r2SCAN+rVV10 gives the band of the antisymmetric deformation of CH3 bonded to C (6 modes per cell) at the reacting site after the step O-HfCl3* + tBuOH → O-HfCl2(OtBu)* + HCl (earlier: HfCl4 binds at O-H and loses Cl as HCl) on α-cristobalite SiO2(101) with 4.9 single silanols per nm² (1.6 nm² cell) (remark: such values missed their lab check in r2SCAN+rVV10; the product may have lower forms) an intensity-weighted band center in the harmonic approximation of 1495 1/cm and an ω_harm (D in place of H) of 1071 1/cm.

r2SCAN+rVV10 gives the band of the antisymmetric Hf-N stretch of NH2 bonded to Hf (2 modes per cell) at the reacting site after the step N-HfCl(NH2)2* + NH3 → N-Hf(NH2)3* + HCl (earlier: HfCl4 binds at N-H and loses Cl as HCl, then NH3 replaces the grafted group's Cl with NH2, releasing HCl (twice)) on (0001) face of beta-Si₃N₄ carrying 6.0 NH₂ sites and 6.0 NH sites per nm² (cell area 1.5 nm²) (remark: such values missed their lab check in r2SCAN+rVV10; the product may have lower forms; less sure, as it couples to atoms that were held) an intensity-weighted band center in the harmonic approximation of 517 1/cm.

r2SCAN+rVV10 predicts that the band of the skeletal bend at C bonded to two C and O (mixed with the rock of CH3 bonded to C; antisymmetric Ir-O stretch of O bonded to C and Ir; the 2nd highest in wavenumber of 4 such; 6 modes per cell) at the reacting site after the step Si-H* + Ir(acac)3 → Si-Ir(acac)2* + Hacac on H–Si(100)(2×1) with one Si–H bond per dimer atom (cell area 1.2 nm²) (remark: the product may have lower forms) has an intensity-weighted band center in the harmonic approximation of 677 1/cm and an ω_harm (D in place of H) of 614 1/cm.

rev-vdW-DF2 predicts that the band of the Ga-O stretch of OH bonded to Ga (one mode per cell) at the reacting site after the step O-MoO2Cl* + H2O → O-MoO2(OH)* + HCl (earlier: MoO2Cl2 binds at O-H and loses Cl as HCl) on OH-terminated amorphous InGaZnO₄ (6.9 OH nm⁻²) (cell area 1.2 nm²) (remark: such values missed their lab check in r2SCAN+rVV10; one small patch, and a learned potential made the glass; the product may have lower forms) has a harm. freq. of 519 1/cm.

RPBE at r2SCAN's lattice gives C on Al's site next to Ga on Al's site in alpha-Al2O3 (R-3c) (charge +3, C1 symmetry, local vibrational mode: the highest of 3) (remark: its lab check passed, but had no case like this) a harm. freq. of 1390 1/cm.

r2SCAN gives Mn on Ga's site next to interstitial Be in wurtzite GaN (P63mc) (charge +2, Cs symmetry, local vibrational mode: the 3rd highest of 7, mostly of atoms other than the defect's Be, in a phonon gap) (remark: its lab check passed, but had no case like this) a harm. freq. of 516 1/cm.